Calculations on SrPbF4 (space group P4/nmm) with r2SCAN+rVV10 yield a magnetic moment of 0.0 μB/atom.
With r2SCAN, we obtain for Li2CaMgF6 (space group Iba2) a magnetic moment of 0.0 μB/atom.
Calculations on ScCuSn (space group F-43m) with B3LYP yield a magnetic moment of 0.0 μB/atom.
Calculations on lithium hafnate (space group C2/m) with r2SCAN yield a magnetic moment of 0.0 μB/atom.
Calculations on AgZnBr3 (space group C222) with r2SCAN+rVV10 yield a magnetic moment of 0.0 μB/atom.
With r2SCAN, we obtain for PrNiSb (space group P6_3/mmc) (remark: 4f moments left out) a magnetic moment of 0.0 μB/atom.
Calculations on LaPd2GeP (space group P4/mmm) with r2SCAN yield a magnetic moment of 0.0 μB/atom.
With r2SCAN, we obtain for sodium hexafluorogallate (space group R3) a magnetic moment of 0.0 μB/atom.
With PBE, we obtain for RhPb2 (space group I4/mcm) a magnetic moment of 0.0 μB/atom.
With r2SCAN, we obtain for KY2AgS4 (space group R3m) a magnetic moment of 0.0 μB/atom.
Calculations on MgCo2SiC (space group Cmcm) with r2SCAN yield a magnetic moment of 0.0 μB/atom.
With r2SCAN, we obtain for HfSnO4 (space group Pnc2) a magnetic moment of 0.0 μB/atom.